First-principles data

Calculations on an orthorhombic LaLuO3(100) slab [Pnma, #62] (12.0 Å film) with GGA-PBE yield a CBM depth below vacuum of 2.13 eV.